PBEsol predicts that a neutral vacant tellurium site (VTe) in Cu3NbSe3Te [R3m] (32-atom supercell, elemental reference states) has a defect formation energy of 3.47 eV. WC gives the (1 1 0) facet of Nb-W-Mo compound Nb2WMo6 [C2/m] (8.4 Å thick) (remark: doubtful: it includes the strain energy of another functional's geometry) a γ_surf of 3.50 J/m2. r2SCAN gives neutral interstitial hydrogen (H_i) in ordered Sc2Cd0.5Zn0.5O4 [F-43m] (28-atom supercell) a computed largest energy gap near the Fermi level of 3.507 eV and a computed energy gap between occupied and unoccupied states of 0.000 eV. PBEsol gives a neutral vacant yttrium site (VY) in yttrium scandium aluminum nitride YSc3Al2N6 [P-3m1] (48-atom supercell) (remark: doubtful: the moment doesn't fit the electron count, so bands are partly filled on this k-mesh) a total spin moment ms of the cell of 1.203 Bohr magnetons and a highest spin moment of any atom of 0.107 Bohr magnetons. HSE06 predicts that Ca2PtAu [P21/m] has a computed Eg of 0.00 eV. SevenNet-l3i5 (machine-learned potential) predicts that the V-Co-Ni compound VCo3Ni3 [P6_3/m] has a C44 of 46.57 GPa, a ν (Hill average) of 0.359, a speed of sound (longitudinal, polycrystalline) of 5.601 km/s, a transverse acoustic velocity vT in polycrystalline form of 2.627 km/s and a Debye temperature derived from elastic moduli of 398.2 K. optB86b-vdW gives a bismuth substitutional on calcium (BiCa) in calcium magnesium oxide CaMg3O4 [Cmmm] (substituted fraction x = 1/6) a total spin moment ms of the cell of 1 Bohr magnetons and a highest spin moment of any atom of 0.286 Bohr magnetons. r2SCAN predicts that a chlorine substitutional on sulfur (ClS) (site 1 of 2) in niobium sulfide Nb2S [C2/m] (substituted fraction x = 1/12) has a mean density of states in a window of roughly ±0.4 eV centred on EF of 0.545 states/eV per atom. PET-OMAD-S (machine-learned potential) predicts that the cadmium zinc mercury sulfide Cd4ZnHgS6 [Cm] has a Hill-averaged shear modulus GH of 19.04 GPa, a Young's modulus E in the Hill approximation of 51.83 GPa, a Γ-point frequency of the computational cell's topmost phonon branch of 300.9 cm⁻¹, a mixing energy relative to Cd2HgS3 and Cd2ZnS3 in the Imm2 structure of 2.18 meV per atom, a ν (Hill average) of 0.361 and a speed of sound (longitudinal, polycrystalline) of 4.070 km/s. r2SCAN predicts that the (11-20) facet of Ni-Al compound NiAl5 [P-3m1] (5.6 Å thick) has a γ_surf of 1.22 J/m2. HISS+SOC gives the (001) surface of Ba3Si2As4 [C2/c] (6.5 Å film) an electron affinity of 2.58 eV. PBEsol predicts that the palladium copper oxide PdCuO2 [R-3m] has a mean atomic volume of 11.0 Å³ per atom.